Simulation summary

| Formula | Symmetry | System | Theory | Remark | Result |
|---|---|---|---|---|---|
| 70° asymmetrical (1 -1 0)//(5 -1 -12) boundary in C11b-structured MoSi2 | - | - | PBEsol + Landauer transport | the same calculation in r2SCAN missed its lab check on pure metals' clean boundaries; sensitive to the cell, as the crystal has few channels | specific resistance 12.0 fΩ m²; average reflection probability R for electrons incident from the (1 -1 0) grain 57.4 %; average reflection probability R for electrons incident from the (5 -1 -12) grain 66.4 %; specific Landauer conductance (per unit area) 0.05164 ×10¹⁵ S/m² |
| pristine InP(110) | - | reaction PH2C(CH3)3(g) → PHC(CH3)3* + H* (dissociative adsorption; PHC(CH3)3 goes to the In atom and H to the P atom) at two bonded surface atoms (bare In and bare P), simulation box cross-sectional area: 1.47 nm2 | HSE06-D3(BJ)//r²SCAN+rVV10 | its k-points omit Γ, so the gap may be too wide | calculated pre-reaction bandgap of the thin slab with surface states included 2.37 eV; vacuum-referenced highest occupied level of the unreacted slab -5.83 eV; position of the initial slab's lowest empty electronic state relative to E_vac -3.46 eV; calculated thin-slab band gap including surface states at the transition state 2.40 eV; calculated gap between the highest occupied and lowest unoccupied levels of the thin slab bearing the adsorbed products (surface states included) 2.38 eV |
| gas-phase reaction Ru(C2H5)Cp(CO)2 + Si(OH)4 → Ru(OSi(OH)3)(C2H5)(CO)2 + CpH | - | second reactant: a molecular model of a silanol, in a model with no Si-H; surface modeled: silica | ωB97X-D3(BJ) | another of the model's groups binds in the highest saddle, which may lie too low | activation entropy ΔS‡ at 298 K and 1 bar for the singlet pathway from isolated reactants -205.5 J/(mol K); ZPE(TS) − ΣZPE(isolated reactants) for the singlet path -7.2 kJ/mol |
| a-HfO2 (6.7 OH/nm²) | - | reaction O-H* + HfCl4 → O-HfCl3* + HCl at a full inhibitor layer of ethanethiol (bound by EtSH + OH* → C2H5S* + H2O; 3.3 per nm²), less one molecule per cell,, 1.19 nm² of surface per supercell | r²SCAN+rVV10 | not checked against measurements; one patch of a glass that a learned potential made | transition-state energy referenced to the reactants at infinite separation -0.47 eV; activation barrier from the adsorbed state 1.61 eV; transition-state energy difference between the inhibited and uninhibited surfaces (inhibited − uninhibited, each at its best site) 1.18 eV; energy of the separated products relative to the separated reactants -0.41 eV |
| diamond-cubic Ge | Fd-3m | Cu on Ge's site, charge -3, no free-carrier scattering, 1e20 defects/cm³ | r²SCAN + T-matrix and Boltzmann transport | this method missed its lab check on dopants that give free carriers; sensitive to a small gap between the defect's levels | average inverse relaxation time for phonon-defect scattering at 0.5 THz 0.059 ns⁻¹; average inverse relaxation time for phonon-defect scattering at 1 THz 1.1 ns⁻¹; average inverse relaxation time for phonon-defect scattering at 1.5 THz 8.4 ns⁻¹; average inverse relaxation time for phonon-defect scattering at 2 THz 65 ns⁻¹; average inverse relaxation time for phonon-defect scattering at 3 THz 48 ns⁻¹; average inverse relaxation time for phonon-defect scattering at 4 THz 9.4 ns⁻¹ |
| OH⁻-mediated Si–N bond breaking in the Si(NH2)2F-NHSiH3 cluster model of silicon nitride in water | - | no further explicit waters, etchant at 1 mol/L, associative path | PBE0-D3(BJ)/SMD//B3LYP-D4 | this method missed its lab check; with so few waters the separated reactants lie too high, so the etchant seems too reactive; ωB97M-V's Si-N barriers are far below those from measured etch rates | Gibbs energy of activation at 25 °C taken as the largest increase from the reactants or any preceding minimum 65.5 kJ/mol; log10 of the Eyring rate constant per bond (s⁻¹) at 25 °C and 1 M etchant 1.3 |
| CH2CHCHC* → CHCHCHC* + H* on Ni(111) | - | - | harmonic transition-state theory on RPBE//rev-vdW-DF2 | - | decadic logarithm of the forward rate coefficient in s⁻¹ at 200 °C 6.3; decadic logarithm of the forward rate coefficient in s⁻¹ at 300 °C 7.4; decadic logarithm of the forward rate coefficient in s⁻¹ at 400 °C 8.3; log₁₀(k_−1/s⁻¹), reverse step, per site with θ = 1 for each reacting adsorbate, T = 300 °C 8.0 |
| a-SiOCN containing 11 at.% H (Si40O40N18C10H14 cell) | - | one Kr atom, energetically preferred site in one glass model, centered 2.99 Å from the nearest atom of the unperturbed network, closest approach Kr–H at 3.00 Å | rev-vdW-DF2 on r²SCAN+rVV10 geometries | not checked against measurements; the glass is a bond-switching model | solution energy (relative to the free gas, negative if bound) -0.31 eV |